{"compound": "3C-silicon carbide", "space_group": "No. 216", "system": "+0.5% biaxial strain in the (110) plane", "method": "PET-MAD-S 1.6 (machine-learned potential)", "energy relative to the unstrained cell [meV/atom]": 0.930, "mean in-plane stress, positive in tension [GPa]": 2.710}
{"compound": "cubic TaNi5 intermetallic", "space_group": "No. 216", "system": "+2.4% uniaxial strain along [111]", "method": "r2SCAN", "calculated band gap [eV]": 0.0}
{"compound": "tetragonal yttrium indium scandium telluride YInSc2Te2", "space_group": "No. 99", "system": "+1.6% biaxial strain in the (001) plane, other dimensions held", "method": "WC", "density of states within about 0.2 eV of the Fermi level [states/eV per atom]": 0.998}
{"compound": "PtPdAgSb", "space_group": "F-43m", "method": "r2SCAN", "formation energy [eV per atom]": -0.2}